HSE06 ΔSCF on r²SCAN+rVV10 geometries predicts that a surface Hf atom (bonded to 5 O, and to O of the adsorbate; 0.8 Å below the adsorbate-free surface's top heavy atom) beside reacted O3 (split into O2 (on Hf) and O (on Hf and O)) on bare monoclinic HfO2(001) (coverage 0.95 per nm²) (remark: its lab check passed, but had no case like this; the surface is metastable, as it has a lower form; other products may be lower; less sure for a transition metal in a compound) has a Hf 4f7/2 binding energy shift relative to the substrate peak of -0.03 eV.